When a slab model of the monoclinic HfO2 (010) surface (P21/c, free-standing, 6 cation layers) (at +1.5% biaxial strain, bare) is calculated with r²SCAN+rVV10 (remark: not checked against measurements), the average bond length of 2-fold coordinated surface O is 1.99 Å, the average Bader charge of 2-fold coordinated surface O is -1.24 e, the average bond length of 4-fold coordinated surface O is 2.23 Å and the average Bader charge of 4-fold coordinated surface O is -1.37 e.